Calculated properties

CCl3F3Si (space group C2/m), uniaxial [100] strain of +0.8% / r2SCAN+D3(BJ)-ATM (remark: doubtful) / hole mass (harmonic mean over directions) 2.784 m_e
BaSnO3 (space group R-3), under an applied pressure of 10 GPa / r2SCAN (remark: doubtful) / hole mass (harmonic mean over directions) 1.947 m_e
Ga2SiSe (space group Aem2) / MS2 / hole mass (harmonic mean over directions) 0.328 m_e
WMoS3Se, two-dimensional crystal, uniaxially strained in-plane by -2%, normal to a shortest lattice vector / WC / hole mass (harmonic mean over directions) 0.496 m_e
CsBr3 (space group R-3m) / HLE17 (remark: doubtful) / hole mass (harmonic mean over directions) 2.774 m_e
Mg3Cd2ZnTe6 (space group P-4m2) / PBEsol / hole mass (harmonic mean over directions) 0.294 m_e
Ti2RuNiAs2 (space group I-42d) / r2SCAN / hole mass (harmonic mean over directions) 0.612 m_e
AgInSe2 (space group P42/m), +1% uniaxial strain along [100] / PBEsol (remark: doubtful) / hole mass (harmonic mean over directions) 0.758 m_e
SiSn (space group I-4) / LMBJ / hole mass (harmonic mean over directions) 0.150 m_e
thiourea (CH4N2S) (space group Pnma), under an applied pressure of 8 GPa / r2SCAN+D4 (remark: doubtful) / hole mass (harmonic mean over directions) 0.974 m_e
Ca2PtO4 (space group Cmmm), under an applied pressure of 12 GPa / PBEsol (remark: doubtful) / hole mass (harmonic mean over directions) 1.545 m_e
Mg2SnO4 (space group Cmc21) / revTPSS (remark: doubtful) / hole mass (harmonic mean over directions) 1.716 m_e
Mg4WTe3O16 (space group C2), biaxially strained by -3% in the (001) plane, cell otherwise fixed / PBEsol (remark: doubtful) / hole mass (harmonic mean over directions) 7.047 m_e
Cs2NiBrCl5 (space group I4mm), (001) plane strained biaxially by -1.2% / r2SCAN (remark: doubtful) / hole mass (harmonic mean over directions) 1.638 m_e
C2H6N4Se2 (space group P21/c) / rVV10 / hole mass (harmonic mean over directions) 1.284 m_e
CsMg3CdBi3 (space group Pmm2) / r2SCAN / hole mass (harmonic mean over directions) 0.281 m_e / shear modulus (Hill average) 13.74 GPa / Young's modulus (Hill average) 34.16 GPa / Poisson's ratio (Hill average) 0.243 / longitudinal speed of sound in a polycrystal 2.647 km/s
C6N6O3 (space group P21) / HISS (remark: doubtful) / hole mass (harmonic mean over directions) 4.714 m_e
C2H6O6 (space group P21/c), under an applied pressure of 6 GPa / LDA / hole mass (harmonic mean over directions) 1.578 m_e
CdCu2I4 (space group I-42m) / MS0 / hole mass (harmonic mean over directions) 0.658 m_e
LaLuO3 (space group P3m1), biaxially strained by +1.6% in the (11-20) plane, cell otherwise fixed / r2SCAN (remark: doubtful) / hole mass (harmonic mean over directions) 1.255 m_e
C8H14O4 (space group P1) / rVV10 (remark: doubtful: the cell may not be fully relaxed) / hole mass (harmonic mean over directions) 4.927 m_e
anti-Ruddlesden–Popper Ca4As2O (space group I4/mmm), -0.75% biaxial strain in the (100) plane / PBEsol / hole mass (harmonic mean over directions) 0.343 m_e / energy relative to the unstrained cell 1.281 meV/atom / mean in-plane stress, positive in tension -1.140 GPa
half-Heusler TiPtGe, uniaxial [110] strain of +1.5% / PBEsol / hole mass (harmonic mean over directions) 0.646 m_e / energy relative to the unstrained cell 2.206 meV/atom / uniaxial stress, positive in tension 2.763 GPa
InGa6N7 (space group R3m), -1.5% strain along the [1-100] axis, no transverse cell relaxation / r2SCAN / hole mass (harmonic mean over directions) 0.610 m_e / energy relative to the unstrained cell 3.063 meV/atom / uniaxial stress, positive in tension -5.216 GPa
Ga5AlB2N8 (space group P3m1), under an applied pressure of 12 GPa / PBEsol / hole mass (harmonic mean over directions) 0.677 m_e
AuGaBrI3 (space group P1) / LDA / hole mass (harmonic mean over directions) 0.527 m_e
Cd3Be2Te5 (space group Imm2) / PBEsol / hole mass (harmonic mean over directions) 0.240 m_e / shear modulus (Hill average) 20.39 GPa / Young's modulus (Hill average) 53.52 GPa / Poisson's ratio (Hill average) 0.312 / longitudinal speed of sound in a polycrystal 3.612 km/s
SnF4 (space group C2/c) / r2SCAN (remark: doubtful) / hole mass (harmonic mean over directions) 2.501 m_e
ZrSn2S6 (space group P-3m1) / r2SCAN+D3(BJ) / hole mass (harmonic mean over directions) 1.003 m_e / shear modulus (Hill average) 24.08 GPa / Young's modulus (Hill average) 59.32 GPa / elastic constant C11 138.6 GPa / elastic constant C12 33.59 GPa
C11H17NO3 (space group P1), uniaxial [001] strain of +1.5% / r2SCAN+D3(BJ) (remark: doubtful) / hole mass (harmonic mean over directions) 4.592 m_e
GaB4As3PSb (space group P1), (100) plane strained biaxially by +1% / r2SCAN / hole mass (harmonic mean over directions) 0.222 m_e / energy relative to the unstrained cell 2.705 meV/atom / mean in-plane stress, positive in tension 2.779 GPa
CsVCl6 (space group C2/m) / r2SCAN (remark: doubtful) / hole mass (harmonic mean over directions) 2.182 m_e